Computed values

Calculations on the band of the O-H stretch of weakly hydrogen-bonded OH bonded to Si (one mode per cell) at the reacting site before the step O-H* + O-MoCl4* → (O)2MoCl3* + HCl (earlier: MoCl5 binds at O-H and loses Cl as HCl) on amorphous SiO2 with 4.1 OH per nm² (1.5 nm² cell) with PBEsol (remark: such values missed their lab check in r2SCAN+rVV10; one small patch, and a learned potential made the glass) yield a harmonic wavenumber of 3568 cm-1.

With harmonic transition-state theory on optB88-vdW//rev-vdW-DF2, we obtain for the reaction AlI* → Al* + I* on Al-terminated D023-ZrAl3(110) (remark: the same calculation in rev-vdW-DF2 missed its lab check on barriers) a log10 of the forward rate constant in s⁻¹ (200 °C) of 10.4, a log10 of the forward rate constant in s⁻¹ (300 °C) of 10.8, a log10 of the forward rate constant in s⁻¹ (400 °C) of 11.0, a log10 of the backward rate constant in s⁻¹ (300 °C, per site at unit coverages) of 7.0 and a log10 of the reaction probability per collision from the gas (300 °C) of 0.0.

Calculations on an O atom (neighbours Ga at 1.79 Å (which has 4 O), Zn at 1.89 Å (4 O), Zn at 1.98 Å (4 O)) in amorphous GaZnO_x (Ga/Zn = 2/1) (undefected host, quenched structure no. 7, broadening width 1 eV, energies corrected to reproduce the experimental peak in ZnO) with r2SCAN with half a core hole (remark: not checked against measurements; a learned potential made the glass) yield a peak cross-section of the O K-edge absorption (1st of 2 peaks) of 1.19 Mb and a peak cross-section of the O K-edge absorption (2nd of 2 peaks) of 0.45 Mb.

With r2SCAN on PBEsol geometries, we obtain for tantalum atoms randomly occupying scandium lattice sites in ScAl3 [Pm-3m, No. 221] (48% of Sc sites, equivalent to 12.0 per 100 total lattice sites) a density of states at the Fermi level of 0.41 states/(eV atom).